Simulation summary

At the DFT-r2SCAN level, hexagonal Nd₂RhSi₃ (P6/mmm) shows a shear modulus of 65.5 GPa, a Young's modulus (Y) of 163 GPa, a transverse contraction ratio of 0.24, a ρ of 6.37 g/cm^3, a bulk modulus of 102 GPa and an A_U of 0.23.
According to DFT-r2SCAN, tetragonal CrPd₂Cu (P4/mmm) has a shear modulus of 59.1 GPa, a Young's modulus (Y) of 158 GPa, a transverse contraction ratio of 0.33, a ρ of 9.74 g/cm^3, a bulk modulus of 159 GPa and an A_U of 1.4.
According to DFT-r2SCAN, hexagonal RuNb₄S₈ (P6₃/mmc) has a shear modulus of 73.7 GPa, a Young's modulus (Y) of 179 GPa, a transverse contraction ratio of 0.21, a ρ of 5.25 g/cm^3, a bulk modulus of 103 GPa and an A_U of 0.06.
At the DFT-r2SCAN level, DyMoC2 (Pnma) shows a shear modulus of 114 GPa, a Young's modulus (Y) of 289 GPa, a transverse contraction ratio of 0.27, a ρ of 9.05 g/cm^3, a bulk modulus of 209 GPa and an A_U of 0.14.
At the DFT-r2SCAN level, monoclinic BaCuMgF₇ (P2₁/c) shows a shear modulus of 34.8 GPa, a Young's modulus (Y) of 88.9 GPa, a transverse contraction ratio of 0.28, a ρ of 4.69 g/cm^3, a bulk modulus of 66.3 GPa and an A_U of 0.47.
According to DFT-r2SCAN, Mg5AuIn (P4/mmm) has a shear modulus of 31.1 GPa, a Young's modulus (Y) of 78.0 GPa, a transverse contraction ratio of 0.25, a ρ of 4.75 g/cm^3, a bulk modulus of 52.9 GPa and an A_U of 0.84.
At the DFT-r2SCAN level, cubic BaNiAs (P2₁3) shows a shear modulus of 28.1 GPa, a Young's modulus (Y) of 73.9 GPa, a transverse contraction ratio of 0.32, a ρ of 6.45 g/cm^3, a bulk modulus of 67.2 GPa and an A_U of 0.37.
According to DFT-r2SCAN, cubic YPt₄In (F4̄3m) has a shear modulus of 58.5 GPa, a Young's modulus (Y) of 158 GPa, a transverse contraction ratio of 0.35, a ρ of 15 g/cm^3, a bulk modulus of 178 GPa and an A_U of 0.52.
According to DFT-r2SCAN, tetragonal Ti₄MoCo₅ (P4/mmm) has a shear modulus of 89.3 GPa, a Young's modulus (Y) of 228 GPa, a transverse contraction ratio of 0.28, a ρ of 7.23 g/cm^3, a bulk modulus of 172 GPa and an A_U of 0.07.
According to DFT-r2SCAN, tetragonal NdRu₂Ge₂ (I4/mmm) has a shear modulus of 70.2 GPa, a Young's modulus (Y) of 180 GPa, a transverse contraction ratio of 0.28, a ρ of 8.93 g/cm^3, a bulk modulus of 135 GPa and an A_U of 0.14.
At the DFT-r2SCAN level, Ti3NiRu2 (P4/mmm) shows a shear modulus of 94.7 GPa, a Young's modulus (Y) of 246 GPa, a transverse contraction ratio of 0.30, a ρ of 7.94 g/cm^3, a bulk modulus of 205 GPa and an A_U of 0.12.
At the DFT-r2SCAN level, monoclinic Sc₅HfN₄ (C2/m) shows a shear modulus of 109 GPa, a Young's modulus (Y) of 263 GPa, a transverse contraction ratio of 0.21, a ρ of 5.46 g/cm^3, a bulk modulus of 151 GPa and an A_U of 0.19.
According to DFT-r2SCAN, rhombohedral Cu₄Al₃ (R3̄) has a shear modulus of 52.1 GPa, a Young's modulus (Y) of 139 GPa, a transverse contraction ratio of 0.34, a ρ of 6.30 g/cm^3, a bulk modulus of 142 GPa and an A_U of 9.0. Measurements on Cu4Al3 (ζ) find a density of 5.6 g/cm³.
At the DFT-r2SCAN level, tetragonal ScCrIr₄Ga₂ (P4/mmm) shows a shear modulus of 97.2 GPa, a Young's modulus (Y) of 255 GPa, a transverse contraction ratio of 0.31, a ρ of 14.5 g/cm^3, a bulk modulus of 228 GPa and an A_U of 0.95.
At the r2SCAN+rVV10 level, monoclinic La₆Ge₂PSe₃ (C2/m) shows a shear modulus of 40.6 GPa, a Young's modulus (Y) of 102 GPa, a transverse contraction ratio of 0.25, a ρ of 5.92 g/cm^3, a bulk modulus of 68.4 GPa and an A_U of 1.1.
According to DFT-r2SCAN, cubic Nd₂Pt₂O₇ (Fd3̄m) has a shear modulus of 88.9 GPa, a Young's modulus (Y) of 233 GPa, a transverse contraction ratio of 0.31, a ρ of 9.26 g/cm^3, a bulk modulus of 202 GPa and an A_U of 0.13.
According to DFT-r2SCAN, BaNiRh2 (R3m) has a shear modulus of 30.3 GPa, a Young's modulus (Y) of 81.0 GPa, a transverse contraction ratio of 0.34, a ρ of 7.49 g/cm^3, a bulk modulus of 77.6 GPa and an A_U of 7.6.
According to r2SCAN+rVV10, C28H20Cl6FeN4 (P-1) has a shear modulus of 6.2 GPa, a Young's modulus (Y) of 16.0 GPa, a transverse contraction ratio of 0.29, a ρ of 1.72 g/cm^3, a bulk modulus of 12.4 GPa and an A_U of 1.4.
At the DFT-r2SCAN level, ErPdCu4 (F-43m) shows a shear modulus of 47.6 GPa, a Young's modulus (Y) of 128 GPa, a transverse contraction ratio of 0.35, a ρ of 10.4 g/cm^3, a bulk modulus of 138 GPa and an A_U of 0.00.
According to DFT-r2SCAN, trigonal CrMnSb₂ (P3̄m1) has a shear modulus of 36.8 GPa, a Young's modulus (Y) of 93.2 GPa, a transverse contraction ratio of 0.26, a ρ of 6.71 g/cm^3, a bulk modulus of 66.0 GPa and an A_U of 0.49.
At the r2SCAN+U level, rhombohedral GdNiO₃ (R3̄c) shows a shear modulus of 77.2 GPa, a Young's modulus (Y) of 204 GPa, a transverse contraction ratio of 0.32, a ρ of 8.19 g/cm^3, a bulk modulus of 187 GPa and an A_U of 0.21.
According to DFT-r2SCAN, trigonal Ca₂PdIn₆ (P3̄m1) has a shear modulus of 14.7 GPa, a Young's modulus (Y) of 40.6 GPa, a transverse contraction ratio of 0.38, a ρ of 6.50 g/cm^3, a bulk modulus of 54.1 GPa and an A_U of 1.0.
According to r2SCAN+rVV10, monoclinic Y₄CTe₂ (C2/m) has a shear modulus of 43.9 GPa, a Young's modulus (Y) of 109 GPa, a transverse contraction ratio of 0.24, a ρ of 5.96 g/cm^3, a bulk modulus of 66.8 GPa and an A_U of 0.80.
According to DFT-r2SCAN, hexagonal Pr₂Ni₁₂P₇ (P6̄) has a shear modulus of 76.9 GPa, a Young's modulus (Y) of 201 GPa, a transverse contraction ratio of 0.31, a ρ of 7.51 g/cm^3, a bulk modulus of 173 GPa and an A_U of 0.03.